Simulation summary

monoclinic ZrO$_2$, Fe substituting for Zr (Fe$_{Zr}$), charge +2, spin 3, about C1 symmetry, nucleus: O with 1 Fe at 2.06 Å and 3 Zr at 2.12 to 2.24 Å, 2.06 Å from the atom with the most spin | DD-PBE0 on HSE06 geometries | isotropic ¹⁷O hyperfine constant A$_{iso}$ -11.3 MHz | anisotropic ¹⁷O hyperfine coupling constant b (A∥ = a + 2b) -2.86 MHz | C$_Q$(¹⁷O) -1.90 MHz | atomic spin population (Voronoi partitioning) 0.121 electrons